[r2SCAN's bands with HSE06's correction to the gap (with spin-orbit coupling)] rhombohedral Na2GeB3 (space group R-3m), temperature: 300, doping: 20: calculated band gap (+) or band overlap (−) with spin–orbit coupling = 1.66 eV